r²SCAN+SOC predicts that a (110) slab of half-Heusler MgPdSb [F4̄3m, cubic] (11.1 Å film) has a workfunction of 4.38 eV.

optB88-vdW gives a (0001) slab of D019 Ni₃In (8.3 Å film) a workfunction of 4.71 eV.